First-principles data

r2SCAN+rVV10 run on Cmcm ScSi(111) on Fm-3m PbS(100) finished: shortest distance across = 2.31 Å, interface dipole = 0.590 eV